DFT results

When InSb:Be (F-43m, N_Be = 2.3×10²⁰ cm⁻³, 1.56% of In sites) (neutral dopants in a periodic supercell, lattice constants fixed at the undoped r2SCAN+rVV10 values, without SOC) is calculated with TASK on r2SCAN geometries (remark: not checked against measurements), the folding-corrected band slope dE/dk at the Fermi surface relative to the undoped band's is 0.99, the Bloch spectral weight of the unfolded band at the Fermi level EF is 99 %, the contribution of beryllium orbitals to the band on the Fermi surface (FS) is 0.2 % and the percentage contribution of the replaced atom to the undoped band at the Fermi level is 0.3 %.
We ran TASK on r2SCAN geometries on InGaZnO4 (R3m) with Sb on 25% of the Ga sites (3.1×10²¹ cm⁻³) (crystal with Ga and Zn in separate layers, periodic array of neutral dopants, at the undoped r2SCAN lattice, site symmetry m, no spin-orbit coupling) (remark: not checked against measurements) and found that its CB group velocity divided by that of the pristine host, corrected for supercell folding and taken at the level one electron per impurity atom would reach is 0.93, its unfolded CB spectral weight at EF assuming 1 e⁻ per dopant is 55 %, its proportion of conduction-band wavefunction weight on Sb sites at EF assuming one electron per dopant is 8.0 % and its percentage contribution of the replaced atom to the undoped conduction band, at the level it would fill to if each dopant gave one electron is 4.8 %.
We ran TASK on r2SCAN geometries on Re-substituted InGaZnO4 (R3m, 11.1% of the In sublattice, 1.4×10²¹ cm⁻³) (Ga and Zn ordered into separate layers, periodic impurities in the neutral charge state, lattice vectors from r2SCAN before doping, SOC off) (remark: not checked against measurements) and found that its folding-corrected band slope dE/dk at the Fermi surface relative to the undoped band's is 0.90, its Bloch spectral weight of the unfolded band at the Fermi level EF is 88 %, its contribution of rhenium orbitals to the band on the Fermi surface (FS) is 7.6 % and its percentage contribution of the replaced atom to the undoped band at the Fermi level is 2.8 %.
When Ta_Ge-doped rutile-type GeO2 (P42/mnm) at 4.17% Ge-site occupancy (1.5×10^21 cm^-3) (neutral dopants arranged periodically, fixed undoped r2SCAN cell, without spin-orbit interaction) is calculated with r2SCAN (remark: not checked against measurements; dopant states pin the Fermi level, so the carrier count is an estimate), the band velocity relative to the undoped band's (corrected for the array's band folding, conduction band, at the level that 0.5 electrons per dopant would reach) is 0.96, the spectral weight kept by the unfolded band (conduction band, at the level that 0.5 electrons per dopant would reach) is 95 %, the share of the band on Ta (conduction band, at the level that 0.5 electrons per dopant would reach) is 0.4 % and the share of the band on the replaced atom before doping (conduction band, at the level that 0.5 electrons per dopant would reach) is 2.4 %.
When CdTe:P (F-43m, N_P = 2.3×10²⁰ cm⁻³, 1.56% of Te sites) (neutral dopants in a periodic supercell, lattice constants fixed at the undoped r2SCAN+rVV10 values, without SOC) is calculated with TASK on r2SCAN geometries (remark: not checked against measurements), the folding-corrected band slope dE/dk at the Fermi surface relative to the undoped band's is 0.96, the Bloch spectral weight of the unfolded band at the Fermi level EF is 92 %, the contribution of phosphorus orbitals to the band on the Fermi surface (FS) is 3.7 % and the percentage contribution of the replaced atom to the undoped band at the Fermi level is 1.3 %.
We ran r2SCAN on InAs (F-43m) with Sn on 1.56% of the As sites (2.8×10²⁰ cm⁻³) (periodic array of neutral dopants, at the undoped r2SCAN+rVV10 lattice, no spin-orbit coupling) (remark: not checked against measurements; its carriers are neither clearly free nor bound) and found that its normalized valence-band group velocity (to the undoped band), corrected for dopant-superlattice folding, at the one-hole-per-dopant level is 0.85, its retained spectral weight of the unfolded valence band at the energy corresponding to one hole per dopant is 60 %, its percentage of valence-band character on Sn at the hole Fermi level for one hole per dopant is 14 % and its share of the band on the replaced atom before doping, valence band, at the level that one hole per dopant would reach is 1.2 %.
We ran HSE06 on r2SCAN geometries on ZnSe (F-43m) with I on 6.25% of the Se sites (1.4×10²¹ cm⁻³) (periodic array of neutral dopants, at the undoped r2SCAN lattice, no spin-orbit coupling) (remark: not checked against measurements) and found that its folding-corrected band slope dE/dk at the Fermi surface relative to the undoped band's is 1.02, its Bloch spectral weight of the unfolded band at the Fermi level EF is 95 %, its contribution of iodine orbitals to the band on the Fermi surface (FS) is 2.3 % and its percentage contribution of the replaced atom to the undoped band at the Fermi level is 2.7 %.
We ran r2SCAN on Se-substituted AlN (P63mc, N-site dopant fraction 1.39%, dopant density 6.7×10²⁰ cm⁻³) (neutral-dopant supercell, cell held at the pristine r2SCAN lattice, mirror-only site symmetry, spin-orbit coupling omitted) (remark: not checked against measurements) and found that its CB group velocity divided by that of the pristine host, corrected for supercell folding and taken at the level one electron per impurity atom would reach is 0.92, its unfolded CB spectral weight at EF assuming 1 e⁻ per dopant is 82 %, its proportion of conduction-band wavefunction weight on Se sites at EF assuming one electron per dopant is 1.0 % and its percentage contribution of the replaced atom to the undoped conduction band, at the level it would fill to if each dopant gave one electron is 0.7 %.
When O-doped 2H-WSe2 (P63/mmc) with 1% of Se sites substituted (3.2×10²⁰ cm⁻³) (layered bulk crystal, periodic neutral dopants, pristine r2SCAN+rVV10 cell, no SOC) is calculated with LAK on r2SCAN+rVV10 geometries (remark: not checked against measurements), the CB group velocity divided by that of the pristine host, corrected for supercell folding and taken at the level one electron per impurity atom would reach is 0.97, the unfolded CB spectral weight at EF assuming 1 e⁻ per dopant is 98 %, the proportion of conduction-band wavefunction weight on O sites at EF assuming one electron per dopant is 0.2 % and the percentage contribution of the replaced atom to the undoped conduction band, at the level it would fill to if each dopant gave one electron is 0.4 %.
When Te-doped 2H-MoSe2 (P63/mmc) with 1% of Se sites substituted (3.2×10²⁰ cm⁻³) (layered bulk crystal, periodic neutral dopants, pristine r2SCAN+rVV10 cell, no SOC) is calculated with r2SCAN on r2SCAN+rVV10 geometries (remark: not checked against measurements), the CB group velocity divided by that of the pristine host, corrected for supercell folding and taken at the level one electron per impurity atom would reach is 1.01, the unfolded CB spectral weight at EF assuming 1 e⁻ per dopant is 99 %, the proportion of conduction-band wavefunction weight on Te sites at EF assuming one electron per dopant is 0.5 % and the percentage contribution of the replaced atom to the undoped conduction band, at the level it would fill to if each dopant gave one electron is 0.2 %.
When GaAlAs2 (P-4m2) with Si on 12.5% of the Ga sites (1.4×10²¹ cm⁻³) (ordered alloy, periodic array of neutral dopants, at the undoped r2SCAN lattice, no spin-orbit coupling) is calculated with r2SCAN (remark: not checked against measurements), the folding-corrected band slope dE/dk at the Fermi surface relative to the undoped band's is 1, the Bloch spectral weight of the unfolded band at the Fermi level EF is 89 %, the contribution of silicon orbitals to the band on the Fermi surface (FS) is 11 % and the percentage contribution of the replaced atom to the undoped band at the Fermi level is 6.2 %.
We ran LAK on r2SCAN geometries on AlSb:Cd (F-43m, N_Cd = 2.7×10²⁰ cm⁻³, 1.56% of Al sites) (neutral dopants in a periodic supercell, lattice constants fixed at the undoped r2SCAN+rVV10 values, without SOC) (remark: not checked against measurements) and found that its folding-corrected band slope dE/dk at the Fermi surface relative to the undoped band's is 0.90, its Bloch spectral weight of the unfolded band at the Fermi level EF is 78 %, its contribution of cadmium orbitals to the band on the Fermi surface (FS) is 3.1 % and its percentage contribution of the replaced atom to the undoped band at the Fermi level is 0.2 %.